First-principles data

Task: estimate the TASK on r2SCAN geometries result for C-substituted InAs (F-43m, 3.12% C occupancy on the As site, 5.6×10²⁰ cm⁻³) (periodic doping, neutral charge state, lattice vectors held at pristine r2SCAN+rVV10 values, SOC off) (remark: not checked against measurements).
Answer: E_V − E_F 0.178 eV and conduction band minimum relative to the Fermi level 0.741 eV

Q: What does optB88-vdW//rev-vdW-DF2 give for the reaction CHCO* → CHC* + O* on Rh(111) precovered with 6.0 O per nm² (1.01 nm² cell) (remark: not checked against measurements)?
A: The surface reaction energy ΔE, each adsorbate in its own cell is 1.15 eV.

Q: What does r²SCAN give for an O atom (bonded to 1 In and 2 Ga; 3.82 Å from the defect) at interstitial H (charge -1; as H on metal; nearest metals In at 1.9 Å, In at 2.0 Å, In at 3.6 Å, In at 3.7 Å and In at 3.7 Å) in low-density amorphous structure of InGaZnO₄ at 5.53 grams per cubic centimetre (remark: not checked against measurements; a learned potential made the glass; usually not the lowest form at this charge; without the cell's charged background, about 0.2 eV higher per unit of positive charge; with the core hole its sign may differ)?
A: The O 1s binding energy shift in the initial-state approximation, relative to the O mean in the pristine film is 0.50 eV and the O 1s binding energy shift without final-state effects, relative to the same atom in the absence of the defect is 0.02 eV.

Task: estimate the PBEsol result for H atoms dispersed at random in the lattice interstices of Ru (#194) (defect-to-lattice-site ratio 6.2:100).
Answer: typical H–H NN distance 3.07 Å, typical nearest-neighbor distance from H to Ru 1.91 Å and typical Ru–Ru NN distance 2.61 Å

Q: What does HSE06 on r2SCAN geometries give for a Ga atom (bonded to 4 O; 3.94 Å from the defect) at an O vacancy (charge +2; the missing O was bonded to 1 In, 1 Ga and 1 Zn; nearest metals Zn at 1.7 Å, Ga at 2.0 Å, In at 2.3 Å, Ga at 2.6 Å and Ga at 2.8 Å) in amorphous phase of In-Ga-Zn-O with 1:3:2 cation stoichiometry (remark: such values missed their lab check; a learned potential made the glass)?
A: The quadrupole interaction constant C_Q of the ⁷¹Ga nucleus is -15.6 MHz.

Q: What does HSE06 ΔSCF on r2SCAN geometries give for an O atom (neighbours Ga at 1.77 Å (which has 3 O), Ga at 1.80 Å (4 O); 2.88 Å from the defect) at an O vacancy holding two H (charge 0; as two H on metals; the missing O was bonded to 2 Ga and 2 Zn; nearest metals Ga at 1.9 Å, Zn at 2.3 Å, Zn at 2.7 Å, Zn at 3.0 Å and Ga at 3.0 Å) in non-crystalline Ga-Zn oxide of metal composition Ga:Zn = 1:1 (remark: not checked against measurements; a learned potential made the glass)?
A: The XPS chemical shift ΔE_b of the O 1s level relative to its mean in the defect-free film is -0.95 eV.

Q: What does r2SCAN+rVV10 give for the reaction MoO2Cl2 → MoO2Cl* + Cl* (dissociative adsorption) on clean (001) facet of monoclinic WO₃ (in-plane supercell area 1.08 nm²)?
A: The transition-state interatomic distance of the Mo–O bond made in the reaction is 1.89 Å, the transition-state interatomic distance of the Cl–W bond made in the reaction is 2.53 Å, the TS bond length of the Mo–Cl bond that is cleaved is 3.11 Å and the lower bound on the imaginary frequency of the transition state is 59 1/cm.

Q: What does HSE06 give for C on N's site next to a vacancy of N in β-Si3N4 (P63/m) (in its lowest form at each charge) (remark: the supercell may bias an open shell's anisotropy; not checked against measurements)?
A: The thermodynamic transition level ε(0/-1) relative to the valence band maximum at a hydrostatic volumetric strain of -1.5% is 3.514 eV, the thermodynamic transition level ε(0/-1) relative to the valence band maximum at a hydrostatic volumetric strain of +1.5% is 3.509 eV, the CTL (0/-1) referenced to the valence band edge, -2% in-plane biaxial strain on (001) is 3.519 eV, the CTL (0/-1) referenced to the valence band edge, +2% in-plane biaxial strain on (001) is 3.520 eV, the defect level E(0/-1) − E_v in the most stable orientation, uniaxially stressed along [100] to -1% strain is 3.404 eV and the defect level E(0/-1) − E_v in the most stable orientation, uniaxially stressed along [100] to +1% strain is 3.384 eV.